First-principles data

Calculations on beta-MoGe2 (space group I4/mmm) with r²SCAN+rVV10 yield a magnetic moment of 0.00 μB per atom. Calculations on Ca3La2Ni7 (space group P-3m1, no. 164) with r²SCAN+rVV10 (remark: the magnetic order is undecided) yield a magnetic moment of 0.01 μB per atom. With r2SCAN, we obtain for Sr9Ge2S8 (space group P2) a magnetic moment of 0.00 μB per atom. With r2SCAN, we obtain for Fe3Pt (space group P4/mbm, no. 127) a magnetic moment of 2.33 μB per atom. As measured, Fe3Pt (Cu3Au (L1_2) type, ordered, Pm-3m) has a saturation moment per atom of 2.2 μB (extrapolated to 0 K, magnetization).